GGA-PBEsol run on Cu₆YO₈Cl (Fm3̄m), neutral vacant Cu site (Va_Cu), 32-atom simulation cell finished: electronic DOS in a window of about ±0.4 eV centered on the Fermi energy = 0.461 states/eV per atom